Within PBEsol, Ta2AgLaO7 (I-4m2) (uniaxial strain ∥ [110]: -2%) is found to have an energy relative to the unstrained cell of 2.955 meV/atom and a uniaxial stress, positive in tension of -3.243 GPa.
Within PET-OMat-S (machine-learned potential), SnNi2Sc2S (R3m) (-1% (0001) biaxial strain) is found to have an energy relative to the unstrained cell of 2.123 meV/atom and a mean in-plane stress, positive in tension of -1.968 GPa.
Within PBE, InScYN3 (P3m1) ((0001) biaxial strain, ε∥ = +3%, ε⊥ = 0) is found to have an energy relative to the unstrained cell of 29.37 meV/atom and a mean in-plane stress, positive in tension of 11.21 GPa.
Within r2SCAN, AgPtRu2 (P3m1) (+3% (0001) biaxial strain) (remark: doubtful) is found to have an energy relative to the unstrained cell of 35.97 meV/atom.